First-principles data

formula; system; theory; remark; result
amorphous InGaZnO4 generated with a cooling rate of 270 K/ps; "In atom (bonded to 5 O; to 6 O without the defect; 2.29 Å from the defect) at an O vacancy (charge 0; the missing O was bonded to 2 In and 1 Zn; nearest metals Zn at 1.7 Å, In at 1.8 Å, In at 2.3 Å, Ga at 3.2 Å and Ga at 3.2 Å)"; LAK on r2SCAN geometries; "such values missed their lab check, which had only other elements; a learned potential made the glass"; quadrupole coupling C_Q of ¹¹⁵In 193 MHz
amorphous In-Ga-Zn-O (In:Ga:Zn = 10:1:1); In atom (bonded to 5 O at 2.06 to 2.41 Å), no defects, quench #2; r2SCAN; "such values missed their lab check, which had only other elements; a learned potential made the glass"; "quadrupole coupling C_Q of ¹¹⁵In 171 MHz; field-gradient asymmetry η 0.82"
a-In2O3; In atom (bonded to 6 O at 2.09 to 2.41 Å), no defects, quench #4; r2SCAN; "such values missed their lab check, which had only other elements; a learned potential made the glass"; "quadrupole coupling C_Q of ¹¹⁵In -319 MHz; field-gradient asymmetry η 0.48"
amorphous In-Ga-Zn-O (In:Ga:Zn = 2:1:1); "In atom (bonded to 6 O; 3.40 Å from the defect) at interstitial H (charge -1; as a hydroxyl; nearest metals Zn at 2.4 Å, Zn at 2.5 Å, In at 2.6 Å, In at 2.8 Å and In at 3.0 Å)"; HSE06 on r2SCAN geometries; "such values missed their lab check, which had only other elements; a learned potential made the glass; metals trap two of the electrons, and in HSE06 such forms are almost never as stable as charge +1"; quadrupole coupling C_Q of ¹¹⁵In -162 MHz